Simulation summary

Q: What does PBEsol give for the (11-20) surface of CdHgSSe (R3m) (8.5 Å film)?
A: The E_surf is 0.28 J m⁻².